According to r2SCAN, the (0001) Ca2Hg7 surface (space group P-3m1) (remark: on (0001), C next to Hg, O to Ca) has an E_a(CO2(g) dissociative adsorption, r2SCAN) of 1.778 eV, a kinetic barrier to dissociation of surface-bound CO2 with the r2SCAN meta-GGA of 1.86 eV and a r2SCAN saddle-point energy for CO2 dissociation of 1.78 eV.

At the r2SCAN level, the (11-21) CaPd2Cu3 surface (space group P6/mmm) (remark: on (11−21), with the saddle 0.83 eV below the gas) shows an E_a(CO2(g) dissociative adsorption, r2SCAN) of 0.00 eV.